DFT results

r²SCAN predicts that Rb₄Cs₂OTe₂ in C2/m has a volume per atom of 39 Å^3/atom.